DFT results

fluorine-on-oxygen substitutional defect in amorphous indium-gallium-zinc oxide (In:Ga:Zn molar ratio of 2:1:3), site: O, original coordination: 2 Zn (1.94, 1.97 Å) + 2 In (2.12, 2.27 Å), Fermi level: CBM, reference states: ½F2 and ½O2 by HSE06 hybrid DFT (remark: a learned potential made the glass; not checked against measurements; one site in one model; the ion has left its site, so it's more like an interstitial near a neutral vacancy) → defect formation energy, q = -1 0.11 eV
O_i in a melt-quenched a-InGaZnO4 model, dT/dt = -270 K/ps during the quench, at a site where it rests at charge 0 as a peroxide ion, with O bonded to Zn at 1.94 Å, Zn at 1.98 Å, and O bonded to Zn at 1.93 Å, In at 2.15 Å, Fermi level at the conduction band minimum, against ½O2 by DD-PBE0 (remark: a learned potential made the glass; not checked against measurements, and a related check on crystals missed; one site in one model) → defect formation energy, q = 0 1.06 eV, defect formation energy, q = -2 -1.15 eV
CH2C/HfN(100) with mixed Hf/N termination by r2SCAN+rVV10//rev-vdW-DF2 (remark: the same calculation in rev-vdW-DF2 missed its lab check; the program warned about an electronic state) → energy of formation from CH4(g) and H2(g) 3.01 eV
ZrCl adsorbed on Si-terminated ZrSi2(021) (axes c < a < b) by rev-vdW-DF2 (remark: this method missed its lab check) → energy of formation from Zr(s), HCl(g) and H2(g) -2.74 eV